DFT results

Crystal; Symmetry; Case; Theory; Remark; Result
PtNi₄In; P-6m2; -; MS-B86bl; doubtful: it includes the strain energy of another functional's geometry; E_f 0.06 eV atom⁻¹
copper(II) oxide (CuO); Cmce; [010], [100] shear strain component = +2.25%; r2SCAN+rVV10; -; "mean NN distance 1.962 Å; minimum first-shell coordination distance d_min of O 1.962 Å; maximum first-shell bond length around oxygen 1.966 Å"
Zr₄AuIn₃; P4/mmm; -; SevenNet-0 (machine-learned potential); -; E_f -0.37 eV atom⁻¹
TiCo₆Si₅; Cmmm; -; DFT-r2SCAN; -; "electronic DOS in a window of about ±0.4 eV centered on the Fermi energy 0.363 states/eV per atom; spin polarization near E_F 25.01 %; maximum site-projected spin moment 1.106 μ_B"